Calculated properties

With GAM, we obtain for Cd substituting for Zn in Ag2ZnF5 in Cc (1 in 4) (remark: doubtful: it includes the strain energy of another functional's geometry) a substitution energy of 0.01 eV. With r2SCAN+rVV10, we obtain for Si replacing Ge (Si_Ge) (site 2 of 4) in Y3Mn2Ge7 in Cmmm (14.3% Si doping) an electronic density of states near the Fermi level (within about 0.4 eV) of 0.540 states/eV per atom. With r2SCAN meta-GGA, we obtain for the (010) surface of MnFe3Co in Cm (5.9 Å film) (remark: doubtful) a workfunction of 4.66 eV. With TM, we obtain for LaRhGe in C2/m an electronic density of states near the Fermi level (within about 0.2 eV) of 0.483 states/eV per atom. Calculations on a (110) film of GdHg (about 13 Å thick) with HSE06 hybrid DFT yield a workfunction of 3.46 eV. Calculations on MgY3Ir2 in P4/mmm with PET-MAD-S 1.6 (machine-learned potential) yield a bulk modulus B0 of 67 GPa. With r2SCAN meta-GGA, we obtain for a neutral Co-on-Al antisite defect (Co_Al) (site 1 of 5) in Mo2CoAl9 in P1 (simulation box of 36 atoms) an electronic density of states near the Fermi level (within about 0.4 eV) of 0.424 states/eV per atom, a spin polarization P close to the Fermi level of -4.10 %, a total spin moment per cell of 8.24 μB and a maximum site-projected spin moment of 1.639 μB. With TM, we obtain for Zn replacing In (Zn_In) in Na5InS4 in P21/m (1 of 4 replaced) a total spin moment per cell of 0.995 μB and a maximum site-projected spin moment of 0.205 μB. Calculations on a (1 1 0)-oriented Mn3Pt2Ni5 surface in Pmmm (thickness t = 8.4 Å) with HSE03 (remark: doubtful: the k-mesh, or the interpolation on it, may be too coarse) yield a workfunction of 4.44 eV. With HSEsol, we obtain for P replacing As (P_As) in Ni7GaAs2 in I4/mmm (1 of 10 replaced) an electronic density of states near the Fermi level (within about 0.4 eV) of 0.268 states/eV per atom. Calculations on FeAs2O in Pmc21 with HSE03 yield a theoretical max. energy gap near EF of 1.331 eV, a theoretical energy gap between occupied and unoccupied states of 1.331 eV and a maximum site-projected spin moment of 3.317 μB. Calculations on a (100) slab of Sr4Sb2N (film thickness ~10 Å, plane indexed on the ordered lattice, P replacing the outermost Sb atoms) with DFT (PBEsol) yield a mean nearest-neighbour distance of 2.771 angstrom, a vertical distance between the top and bottom atoms of 8.004 angstrom and a separation between a replacement atom and the closest atom in the rest of the thin film of 3.007 angstrom. With PBEsol+DMFT, we obtain for La2NiCuO6 in R-3 a largest long-lived d-shell local moment in the paramagnetic state of 0.469 μB, an instantaneous d-shell moment (maximum over sites) of 1.217 μB and a quasiparticle mass renormalization of 2.437. Calculations on a (11-20)-oriented CsCO3 surface in R-3c (thickness t = 11.9 Å) with r2SCAN+D3(BJ) yield a surface formation energy of 0.20 J m-2. Calculations on Al replacing Ge (Al_Ge) (4-fold site) in Ca2Cu4PtGe3 in C222 (1 of 9 replaced) with r2SCAN meta-GGA yield a length of lattice vector a of 5.785 angstrom, a lattice parameter b of 5.740 angstrom, a lattice parameter c of 10.34 angstrom, a ⟨dNN⟩ (dopant site, 4-fold coordination) of 2.581 angstrom and a relative change in volume per atom of 0.114 %. With HISS, we obtain for a (100) film of PdF4 (about 12 Å thick) an ionization energy of 11.08 eV. Calculations on Co2Pd3Pt5Cu6 in P1 with EAM (force field) yield a bulk modulus B0 of 163 GPa. With DFT-LDA, we obtain for Al replacing Ga (Al_Ga) in GaSBr in Pmn21 (1 of 8 replaced) (remark: doubtful: it includes the strain energy of another functional's geometry) a substitution energy of -1.04 eV. With SG4, we obtain for Cl substituting for F (7-fold site) in SrAg6F8 in R-3 (1 in 24) (remark: doubtful: it includes the strain energy of another functional's geometry) a substitution energy of 0.96 eV. With r2SCAN meta-GGA, we obtain for a (1 0 0)-oriented PdGa3 surface in Cmcm (thickness t = 6.8 Å) a surface formation energy of 0.87 J m-2. Calculations on a neutral native Se interstitial (Se_i) in K2SnZrSe4 in P2/m (supercell size: 32 atoms, reference: pure elements) with DFT-LDA (remark: doubtful: it includes the strain energy of another functional's geometry) yield a defect formation enthalpy ΔHf of 0.64 eV. Calculations on a (1 0 0)-oriented Pd13Sn2 surface in P-1 (thickness t = 9.0 Å) with PET-OMat-S (machine-learned potential) yield a surface formation energy of 1.38 J m-2. Calculations on Ba4Sn3O10 in I4/mmm with r2SCAN meta-GGA yield a length of lattice vector a of 4.143 angstrom and a lattice parameter c of 29.82 angstrom. With HSE06 hybrid DFT, we obtain for a (0 0 1)-oriented K2TlVSe4 surface in I-42m (thickness t = 7.6 Å) a theoretical Eg of 2.33 eV. Calculations on a (1 1 0)-oriented FeNi5 surface in P4/mmm (thickness t = 3.5 Å) with r2SCAN meta-GGA yield a mean nearest-neighbour distance of 2.356 angstrom, a film thickness measured between the outermost atomic centers of 2.110 angstrom and a minimum distance between any two atoms of 2.308 angstrom. Calculations on a neutral interstitial H atom (H_i) in Rb2Pt3S4 in Fmmm (supercell size: 36 atoms, reference: pure elements) with MACE-MPA-0 (machine-learned potential) (remark: doubtful: it relaxed to a cell whose proportions differ from the given one's by over 8%) yield a defect formation enthalpy ΔHf of 0.54 eV. With r2SCAN meta-GGA, we obtain for Y4Ga2O in I4/mmm an atomic volume of 23.1 Å³ per atom. With HSE06 hybrid DFT, we obtain for a (10-10)-oriented TaIrAl surface in P-62m (thickness t = 12.8 Å) (remark: doubtful: it includes the strain energy of another functional's geometry) a surface formation energy of 2.84 J m-2. With r2SCAN+rVV10, we obtain for P replacing As (P_As) in Na3AlAs2 in Ibam (1 of 16 replaced) (remark: doubtful: it includes the strain energy of another functional's geometry) a substitution energy of 0.02 eV. With DFT-LDA, we obtain for the neutral Cd vacancy (V_Cd) (site 3 of 3) in Cd3HgZn2Te6 in P3m1 (supercell size: 36 atoms, reference: pure elements) (remark: doubtful: it includes the strain energy of another functional's geometry) a defect formation enthalpy ΔHf of 2.08 eV. With r2SCAN meta-GGA, we obtain for the neutral Bi vacancy (V_Bi) in FeBiO4 in Cmmm (supercell size: 24 atoms, reference: pure elements) (remark: doubtful) a defect formation enthalpy ΔHf of 7.00 eV. With r2SCAN meta-GGA, we obtain for Ge replacing Sb (Ge_Sb) in La3Cu3Sb4 in I-43d (6.25% Ge doping) (remark: doubtful) a ⟨dNN⟩ (dopant site, 3-fold coordination) of 2.593 angstrom.